Computed values

Ba2YZrO6 (No. 12), at 15 GPa
functional: LDA
remark: doubtful: the average over energy may be far from the value at the Fermi level itself, and can even change the other way
N(E) within ~0.2 eV of EF: 1.028 states/eV per atom

EuGe2P2 (No. 166)
functional: r2SCAN+rVV10
N(E) within ~0.2 eV of EF: 0.543 states/eV per atom
spin polarization ratio near the Fermi energy: 94.52 %
maximum site-projected spin moment: 6.512 μ_B

Ag5Si (No. 38), +2% uniaxial strain along [100]
functional: PBEsol
N(E) within ~0.2 eV of EF: 0.315 states/eV per atom
strain energy per atom: 1.702 meV atom⁻¹
uniaxial stress σ (positive in tension): 1.786 GPa

Ir4HgGa3 (No. 123)
functional: LDA
N(E) within ~0.2 eV of EF: 0.420 states/eV per atom

RuCuAl3 (No. 107)
functional: WC
N(E) within ~0.2 eV of EF: 0.254 states/eV per atom

Zr3Co2Cu (No. 65)
functional: vdW-DF3-opt2
N(E) within ~0.2 eV of EF: 0.979 states/eV per atom

LaPd2Al2 (P4/nmm)
functional: MS0
N(E) within ~0.2 eV of EF: 0.692 states/eV per atom

Ta2ZrS2Se4 (No. 156)
functional: LDA
N(E) within ~0.2 eV of EF: 0.612 states/eV per atom

Sc2TiC2 (No. 12)
functional: AM05
N(E) within ~0.2 eV of EF: 0.459 states/eV per atom

FeRhPdGa (No. 216)
functional: LDA
N(E) within ~0.2 eV of EF: 1.084 states/eV per atom
average band velocity magnitude at EF: 2.170 10⁵ m/s
spin polarization ratio near the Fermi energy: -72.76 %
maximum site-projected spin moment: 2.925 μ_B

Ti3Pd5 (P4/mmm), -1.2% uniaxial strain along [100]
functional: HSE03
N(E) within ~0.2 eV of EF: 0.522 states/eV per atom
strain energy per atom: 0.306 meV atom⁻¹
uniaxial stress σ (positive in tension): -0.555 GPa

Ti5MoCu4 (P4/mmm), on the lattice of Ti5MoRu4
functional: r²SCAN
N(E) within ~0.2 eV of EF: 0.790 states/eV per atom
spin polarization ratio near the Fermi energy: 2.37 %
maximum site-projected spin moment: 0.825 μ_B

Rh5Al3 (No. 65), on the lattice of Pd5Al3
functional: LDA
N(E) within ~0.2 eV of EF: 0.867 states/eV per atom

LiMgLa2Ru2Si4 (No. 21), +3% biaxial strain in the (001) plane
functional: vdW-DF2
N(E) within ~0.2 eV of EF: 0.868 states/eV per atom
strain energy per atom: 13.42 meV atom⁻¹
half-trace of the in-plane stress tensor (compression negative): 3.386 GPa

AlIn2N2P (No. 156), +2.25% shear strain between [11-20] and [1-100]
functional: r²SCAN
N(E) within ~0.2 eV of EF: 0.091 states/eV per atom
strain energy per atom: 1.187 meV atom⁻¹
shear stress component: 1.012 GPa

Ni3Mo2Al (No. 123)
functional: rSCAN
N(E) within ~0.2 eV of EF: 0.800 states/eV per atom

Hf5C4O (No. 166), -2% uniaxial strain along [11-20]
functional: r²SCAN
N(E) within ~0.2 eV of EF: 0.266 states/eV per atom
strain energy per atom: 6.874 meV atom⁻¹
uniaxial stress σ (positive in tension): -8.936 GPa

Hf3Te2 (No. 139)
functional: rVV10
N(E) within ~0.2 eV of EF: 0.524 states/eV per atom

Tl2Se (No. 164)
functional: WC
N(E) within ~0.2 eV of EF: 0.063 states/eV per atom
arithmetic mean of the Voigt and Reuss shear moduli: 10.05 GPa
VRH Young's modulus: 26.26 GPa
C11: 43.25 GPa
C12: 12.78 GPa
C13: 20.10 GPa

W6PtRh (P4/mmm), at 3 GPa
functional: PBEsol
N(E) within ~0.2 eV of EF: 0.871 states/eV per atom

Rh7Ag (No. 225)
functional: MS-PBEl
N(E) within ~0.2 eV of EF: 1.440 states/eV per atom

UNi2P2 (No. 139), +0.75% uniaxial strain along [110]
functional: r²SCAN
N(E) within ~0.2 eV of EF: 0.758 states/eV per atom
spin polarization ratio near the Fermi energy: 42.29 %
maximum site-projected spin moment: 2.118 μ_B

MgLaFe (No. 12), at 2 GPa
functional: AM05
N(E) within ~0.2 eV of EF: 0.935 states/eV per atom

Ta2W6NbCr (No. 38)
functional: LDA
N(E) within ~0.2 eV of EF: 0.461 states/eV per atom